r2SCAN meta-GGA gives the sodium bismuth sulfide(11-20) surface (#166) (4.0 Å thick) a surface energy γ of 0.30 J m⁻².
HSE03 predicts that a neutral magnesium vacancy (site 3 of 4) in Mg4SeTe3 (#156) (-1% biaxial strain in the (0001) plane of the ordered structure, 32-atom supercell) (remark: doubtful) has a cell spin magnetic moment of 1.975 Bohr magnetons.
GFN1-xTB (tight binding) gives AlIn2GaP4 (#6) a Debye temperature from elastic constants of 327.3 K.
DFT (PBE) predicts that the Pb4SnSeTe4(11-20) surface (#160) (6.9 Å thick) has a calculated bandgap energy of 0.54 eV.